DFT results

formula & space group & method & remark & result \\
\hline
NiCoMnSe3 & P2_1/m & r2SCAN+rVV10 & - & elastic constant C11 39.4 GPa; elastic constant C12 17.5 GPa; elastic constant C13 21.3 GPa; elastic constant C22 91.5 GPa; elastic constant C23 16.9 GPa; elastic constant C33 69.8 GPa \\
ferrous selenate & Pmn2_1 & r2SCAN+U & - & elastic constant C11 148 GPa; elastic constant C12 49.2 GPa; elastic constant C13 49.1 GPa; elastic constant C22 120 GPa; elastic constant C23 52.1 GPa; elastic constant C33 127 GPa \\
BaLaAgS3 & C2/m & r2SCAN+rVV10 & - & elastic constant C46 -3.8 GPa \\
Y3Ga2Ge2 & C2/m & r2SCAN & - & elastic constant C44 66.9 GPa; elastic constant C55 38.2 GPa; elastic constant C66 52.6 GPa; elastic constant C15 10.5 GPa; elastic constant C25 -8.1 GPa; elastic constant C35 28.7 GPa \\
Rb2Pt(CN)4 & Imma & r2SCAN & - & elastic constant C44 7.5 GPa; elastic constant C55 3.4 GPa; elastic constant C66 2.5 GPa \\
Cu2Co3O8 & P-1 & r2SCAN+U & - & elastic constant C11 403 GPa; elastic constant C12 141 GPa; elastic constant C13 140 GPa; elastic constant C22 281 GPa; elastic constant C23 134 GPa; elastic constant C33 388 GPa \\
Sr3Mg7Ga4 & C2/m & r2SCAN & - & elastic constant C11 78.2 GPa; elastic constant C12 20.2 GPa; elastic constant C13 15.6 GPa; elastic constant C22 84.1 GPa; elastic constant C23 26.1 GPa; elastic constant C33 66.9 GPa \\
MgFeTeO6 & P312 & r2SCAN+U & - & elastic constant C11 261 GPa; elastic constant C12 131 GPa; elastic constant C13 58.5 GPa; elastic constant C33 155 GPa; elastic constant C44 50.6 GPa; elastic constant C15 5.2 GPa \\
MgGe2O5 & P-1 & r2SCAN & - & elastic constant C11 305 GPa; elastic constant C12 104 GPa; elastic constant C13 91.5 GPa; elastic constant C22 271 GPa; elastic constant C23 113 GPa; elastic constant C33 329 GPa \\
Ta2Ni3Ru3 & Pmmm & r2SCAN & - & elastic constant C44 174 GPa; elastic constant C55 170 GPa; elastic constant C66 167 GPa \\
HfTi5N5 & C2/m & r2SCAN & - & elastic constant C46 -3.1 GPa \\
Y2RuZn2 & Immm & r2SCAN & elastically unstable & elastic constant C11 168 GPa; elastic constant C12 88.3 GPa; elastic constant C13 38.3 GPa; elastic constant C22 155 GPa; elastic constant C23 48.1 GPa; elastic constant C33 133 GPa \\